Computed values

With LDA, we obtain for D1a Ni4W a DOS near E_F (about ±0.4 eV) of 0.994 states/eV per atom.

With r²SCAN, we obtain for Pd2ScLu (space group Immm) a DOS near E_F (about ±0.4 eV) of 0.582 states/eV per atom.